Calculated properties

Compound & Symmetry & Case & Functional & Remark & Result \\
\hline
Cd₃MgSeS₃ & R3m & - & GGA-PBEsol & - & formation energy -0.79 eV/atom \\
Ba3MgO & Pm-3m & -2% biaxial strain in the (001) plane & optB88-vdW & - & calculated band gap 0.00 eV \\
Lu₃Zr intermetallic & Pm3̄m & - & DFT-LDA & - & density of states within about 0.2 eV of the Fermi level 1.152 states/eV per atom; shear modulus (Hill average) 35.83 GPa; Young's modulus (Hill average) 90.87 GPa; elastic constant C11 97.19 GPa; elastic constant C12 49.29 GPa; elastic constant C44 46.95 GPa \\
Hg₄S₂SeTe & Cm & - & DFT-LDA & - & density of states within about 0.2 eV of the Fermi level 0.303 states/eV per atom \\
hafnium antimonide HfSb₂ & I4/mcm & - & HSEsol & without LO-TO splitting & highest zone-center phonon 213 cm-1 \\
LiTiRhSn & F-43m & - & DFT-LDA & - & Poisson's ratio (Hill average) 0.300; longitudinal speed of sound in a polycrystal 5.603 km/s; transverse speed of sound in a polycrystal 2.994 km/s; elastic Debye temperature 407.1 K \\
ordered In₀.₂₅Al₀.₇₅Se & P6₃mc & under 4.5 GPa pressure & r2SCAN+D3(BJ) & - & lowest optical phonon at the zone centre (negative if imaginary) 19.99 cm⁻¹ \\
Zr₂SSeTe₂ & P3m1 & - & DFT-LDA & - & density of states within about 0.2 eV of the Fermi level 0.284 states/eV per atom \\